With PBEsol+D3(BJ), we obtain for Ba4Sr3MgSi4 in Pm (remark: doubtful: it includes the strain energy of another functional's geometry) an energy of mixing from BaSrSi and BaMgSi in the Pnma structure of 17.15 meV/atom.
Calculations on Ba2SrMgSi2 in Pmc21 with LAK (remark: doubtful: it includes the strain energy of another functional's geometry) yield an energy of mixing from BaSrSi and BaMgSi in the Pnma structure of 31.87 meV/atom.
Calculations on Ba4SrMg3Si4 in Pm with LAK (remark: doubtful: it includes the strain energy of another functional's geometry) yield an energy of mixing from BaSrSi and BaMgSi in the Pnma structure of 24.31 meV/atom.